ωB97M-V//ωB97X-D3(BJ) gives the gas-phase dissociation BMe2(OH2)⁻ (in loosely held pieces) → BMe2⁻ + H2O (remark: not checked against measurements) a dissociation energy at 0 K of 0.66 eV.
ωB97M-V//ωB97X-D3(BJ) predicts that the gas-phase dissociation MoCp2(NH2) → MoCp(NH2) + Cp (remark: not checked against measurements) has a bond dissociation energy at 0 K of 3.52 eV.
B3LYP-D4/C-PCM predicts that the first TS of Si-N bond scission by HF in aqueous solution (Si(NH2)2F-NHSiH3 cluster model of silicon nitride) (6 further explicit waters, etchant at 1 mol/L, associative path; at this point: Si-F forms) has a Si-N distance (bond to the leaving group) of 1.689 Å, a magnitude of the imaginary frequency of 89 cm-1, a Si-F distance (forming bond) of 2.780 Å and an angle between the forming bond and the bond to the leaving group of 83 degrees.
RPBE//rev-vdW-DF2 predicts that the H2O + F → HF + OH reaction with all species adsorbed on Mo(110) has an activation barrier from the separately adsorbed reactants of 0.48 eV.
r²SCAN+rVV10 predicts that the etch step *ReBr2 + *Br → ReBr3(g) (the Re is an adatom, and takes Br from the terrace) on Br-covered Re(0001) (1.0 Br atoms per nm² on the terrace) (1.05 nm² surface cell) (remark: not checked against measurements; the initial surface has a lower form; the open-shell product is less sure) has a reaction energy (to the separated products) of 6.84 eV.
ωB97M(2)//PBE0-D3(BJ) predicts that the gas-phase reaction Ru(EtCp)Et(CO)2 → Ru(EtCp)H(CO)2 + C2H4 (remark: not checked against measurements) has an activation enthalpy at 298 K (one step) of 200.2 kJ/mol.
DFT-HSE06 predicts that a fluorine substitutional (F(C)) in cubic diamond (C) (lowest-energy configuration for each charge state) has a change in formation energy at a hydrostatic volume change of -1.5% (charge 0) of 306 meV, a change in formation energy at a hydrostatic volume change of +1.5% (charge 0) of -304 meV, a change in formation energy at -2% biaxial strain in the (001) plane in the most favourable orientation (charge 0) of 699 meV, a change in formation energy at +2% biaxial strain in the (001) plane in the most favourable orientation (charge 0) of -761 meV, a change in formation energy at -1% strain under uniaxial stress along [110] in the most favourable orientation (charge 0) of 148 meV and a change in formation energy at +1% strain under uniaxial stress along [110] in the most favourable orientation (charge 0) of -210 meV.
PBEsol (partly with r²SCAN force constants) + T-matrix and Boltzmann transport predicts that a lithium substitutional (Li(Ge)) in Ge-I (charge state -1, 2 unpaired electrons, free-carrier scattering neglected, defect concentration 1 × 10²⁰ cm⁻³) (remark: the same calculation in r2SCAN missed its lab check on dopants that give free carriers; leaves out scattering by the defect's spin or reorientation; rough, as its electronic state depends on the k-points; the host's gap nearly or wholly closes in this functional; rough, as an atom is too loosely held to be harmonic) has a mean phonon-defect scattering rate from the mass change alone (0.5 THz) of 0.011 ns⁻¹, a mean phonon-defect scattering rate from the mass change alone (1 THz) of 0.18 ns⁻¹, a mean phonon-defect scattering rate from the mass change alone (1.5 THz) of 1.2 ns⁻¹, a mean phonon-defect scattering rate from the mass change alone (2 THz) of 6.5 ns⁻¹, a mean phonon-defect scattering rate from the mass change alone (3 THz) of 34 ns⁻¹ and a mean phonon-defect scattering rate from the mass change alone (4 THz) of 9.8 ns⁻¹.